Computed values

| crystal | symmetry | system | theory | remark | result |
|---|---|---|---|---|---|
| TiMnRuAl | F-43m | Zn substituting for Mn, 1 in 8 | r2SCAN+rVV10 | doubtful | density of states within about 0.4 eV of the Fermi level 0.702 states/eV per atom; spin polarisation near the Fermi level -25.92 %; net spin moment of the cell 21.37 μB; largest spin moment on one atom 3.604 μB |
| Nb<sub>3</sub>B<sub>2</sub> | P4/mbm, #127 | boron-site sulfur, 1-in-12 replacement | PBEsol | - | density of states within about 0.4 eV of the Fermi level 0.307 states/eV per atom |
| CaAuZn<sub>2</sub>Ge | I4mm, #107 | neutral zinc monovacancy, simulation box of 25 atoms | PBEsol | - | density of states within about 0.4 eV of the Fermi level 0.392 states/eV per atom |
| MgIn<sub>8</sub> | I4/mmm, #139 | - | PBEsol | doubtful | density of states within about 0.4 eV of the Fermi level 0.464 states/eV per atom |
| La<sub>4</sub>SbN<sub>2</sub> | P2<sub>1</sub>/m, #11 | - | r2SCAN+SOC | - | density of states within about 0.4 eV of the Fermi level 0.587 states/eV per atom |
| Nb4InSiC2 | P-6m2, no. 187 | neutral V_In defect, simulation box of 32 atoms | PBEsol | - | density of states within about 0.4 eV of the Fermi level 0.501 states/eV per atom |
| Ag4Sc4Cd3InAl4 | Immm | - | r2SCAN | - | density of states within about 0.4 eV of the Fermi level 0.618 states/eV per atom; energy of mixing from AgScInAl and AgScCdAl in the Pmmm structure 2.848 meV/atom |
| Hf<sub>5</sub>Te<sub>4</sub> | I4/m, #87 | hafnium-site scandium (13-fold site), 1-in-15 replacement | HSE06 | - | density of states within about 0.4 eV of the Fermi level 0.480 states/eV per atom |
| ScCo<sub>2</sub>C | P6<sub>2</sub>22, #180 | - | GAM | - | density of states within about 0.4 eV of the Fermi level 0.879 states/eV per atom |
| Hf<sub>3</sub>S<sub>2</sub>Te<sub>4</sub> | P3m1, #156 | tellurium-site arsenic (site 1 of 4), 1-in-16 replacement | HSE06+D3(BJ) | - | density of states within about 0.4 eV of the Fermi level 0.118 states/eV per atom |
| Ti<sub>2</sub>Ta<sub>2</sub>C<sub>3</sub> | P-1, #2 | tantalum-site scandium, 1-in-8 replacement | PBEsol | - | density of states within about 0.4 eV of the Fermi level 0.328 states/eV per atom |
| Zr10FeSb5 | C2 | Ti substituting for Zr (6-fold site), 1 in 20 | r2SCAN | - | density of states within about 0.4 eV of the Fermi level 0.714 states/eV per atom; spin polarisation near the Fermi level -3.30 %; net spin moment of the cell 5.41 μB; largest spin moment on one atom 2.596 μB |